Simulation summary

TiPt5 in Cmmm; AM05 (remark: doubtful: it includes the strain energy of another functional's geometry); formation energy from the elements: -0.62 eV/atom